Q: What does rev-vdW-DF2 give for the band of the Si-O stretch of OH bonded to Si (mixed with the motion of the slab's own bonds; 5 modes per cell) at the reacting site after the step O-SiMe3* + Si2Cl6 → O-Si(SiCl3)Cl2* + SiMe3Cl (earlier: SiMe3(NMe2) binds at O-H and loses NMe2 as HNMe2; SiCl3 = trichlorosilyl) on hydroxylated α-cristobalite SiO2(101) (single silanols, 4.9 OH/nm²) (in-plane cell area of 1.6 nm²) (remark: not checked against measurements; the product may have lower forms)?
A: The infrared intensity (per cell, field normal to the surface) is 97 km/mol.